Calculations on Ir on Mo's site in MoC (P-6m2) with PBEsol on r²SCAN geometries (remark: not checked against measurements) yield an Ir impurity formation energy, referenced to bulk Ir and bulk Mo of 1.48 eV. Calculations on an In atom (bonded to 5 O; to 4 O without the defect; 3.13 Å from the defect) at an O vacancy (charge +2; the missing O was bonded to 1 In, 1 Ga and 2 Zn; nearest metals Ga at 2.1 Å, Zn at 2.4 Å, In at 2.6 Å, Zn at 2.8 Å and In at 3.1 Å) in amorphous multicomponent oxide with In, Ga and Zn cations in a mole ratio of 2:1:2 with r²SCAN (remark: such values missed their lab check, which had only other elements; a learned potential made the glass; includes a lasting rearrangement of the glass) yield a C_Q(¹¹⁵In) of 192 MHz and a quadrupolar asymmetry parameter ηQ of 0.45. With HSE06, we obtain for a cobalt interstitial (Co_{i}) in cubic CeO2 (atoms exchanged with reservoirs of the pure elements) (remark: a lower state may be missing; a hybrid suits this metal reservoir poorly; not checked against measurements) a defect formation energy at mid-gap of -0.65 eV, a most stable charge state with the Fermi level at midgap of 2 e, a charge-state +4 formation energy (EF at the VB maximum) of -5.69 eV, a charge-state +2 formation energy (EF at the VB maximum) of -4.28 eV and a charge-state +1 formation energy (EF at the VB maximum) of -1.09 eV. With DD-PBE0, we obtain for interstitial H in amorphous In-Ga-Zn oxide (In:Ga:Zn = 1:2:1) (171-atom sample no. 4, Fermi level at the conduction band minimum, against ½H2) (remark: a learned potential made the glass; not checked against measurements) a formation energy at the energetically preferred site for a hydroxyl beside a pair of trapped electrons, net charge -1 of -0.14 eV. With PBEsol on HSE06 geometries, we obtain for a carbon–magnesium defect pair (CO–MgHf) in monoclinic HfO2 (No. 14) (charge +1, spin 1/2, on the O site with 3 Hf at a mean 2.08 Å, about C1 symmetry, nucleus: Mg with 6 O at 1.97 to 2.46 Å and 1 C at 2.16 Å, part of the defect, 2.16 Å from the atom with the most spin) (remark: the isotropic part lacks core polarization) a ²⁵Mg isotropic hyperfine coupling constant of -15.1 MHz and an axial component b of the ²⁵Mg hyperfine tensor (A∥ = A_iso + 2b) of -1.66 MHz. Calculations on a shorted capacitor of polar (Pca21) Hf0.5Zr0.5O2 (001) between Mo(110) electrodes (8 cation planes thick, ordered alloy, bcc Mo strained to fit the film, abrupt single-domain model, polarization counted from cubic fluorite, with 1/6 O removed for each outermost cation at its top interface, polarized away from the top interface) with LDA on r²SCAN+rVV10 geometries (remark: not checked against measurements) yield an out-of-plane electric field in the film (negative when opposite to the polarization) of -0.6 MV/cm. Calculations on P migration by the interstitial mechanism in Ni2Si (Pnma) (at rest P takes a site of Si and pushes that atom out, in the slowest direction, along [100]) with RPBE + harmonic transition-state theory on rescaled r²SCAN geometries and vibrations (remark: not checked against measurements; the lowest interstitial has a host atom off its site, which may take a high barrier to reach; in the undisturbed crystal it would dissolve less, bind to vacancies more strongly and perhaps move faster; the small cell strains the saddle, raising its energy; most of the impurity would be trapped at vacancies, so a measured diffusivity would be lower; reaching this path from the most stable site may cost more) yield a log₁₀ D (D in m²/s) at 100 °C of -16.1, a log₁₀ D (D in m²/s) at 400 °C of -11.9, a log₁₀ D (D in m²/s) at 800 °C of -10.0, an Arrhenius activation energy Ea of diffusion at 400 °C of 0.69 eV and a log10 of the diffusion pre-exponential factor D0 (m²/s) at 400 °C of -6.7. With harmonic transition-state theory on RPBE//rev-vdW-DF2, we obtain for the reaction MoO2Cl2* → MoOCl2* + O* on Si-terminated Mo3Si(110) precovered with 17.7 Mo per nm² (1.35 nm² cell) (remark: an adsorbed state may be short-lived; it may split as it lands; the barrier may be far too high, as the path may not begin at the reactant's lowest pose; may be too fast, as any rise to the separated fragments isn't counted) a log₁₀ of the forward rate constant kf (s⁻¹) at 200 °C of 5.7, a log₁₀ of the forward rate constant kf (s⁻¹) at 300 °C of 6.9 and a log₁₀ of the forward rate constant kf (s⁻¹) at 400 °C of 7.8. With ωB97X-D3(BJ), we obtain for gaseous Re(SiH2Cl)Cl4 a μ_tot of 3.42 D. With LDA, we obtain for tetragonal (P42/nmc) HfO2 with Ga on 9.38% of the cation sites and V on 9.38% of the cation sites (stress-free, one quasi-random Hf26Ga3V3O64 cell) (remark: the same calculation in r2SCAN+rVV10 missed its lab check; the tetragonal cell is distorted, and is tetragonal only on average) a mean static dielectric constant at fixed strain of 30.4, a smallest principal component of the clamped static dielectric tensor of 18.8, a median principal value of the static relative permittivity tensor, constant strain of 30.3 and a maximum principal static dielectric constant, strain-clamped of 42.0. Calculations on gaseous Hf(MeCp)2(OMe) (name: methoxobis(methylcyclopentadienyl)hafnium) with binary-encounter-Bethe (BEB) theory on G0W0 levels//ωB97X-D3(BJ) (remark: not checked against measurements) yield a total electron ionization (EI) cross-section maximum of 41.4 Å² and a position of the maximum in the electron ionisation cross-section of 70 eV. With PBEsol on r²SCAN geometries, we obtain for a rhodium interstitial (Rh_{i}) in TiB2 (No. 191) (remark: not checked against measurements; may not be converged with the cell's size; it pushes an atom of B off its site) a heat of solution of Rh from bulk rhodium of 9.62 eV.